InGaO3 in #161 by PBEsol => ΔH_mix relative to In2O3 (R-3c) and Ga2O3 (R-3c) 21.15 meV/atom
ordered In0.5Ga1.5O3 in #146 by PBEsol+D3(BJ) => ΔH_mix relative to In2O3 (R-3c) and Ga2O3 (R-3c) 19.68 meV/atom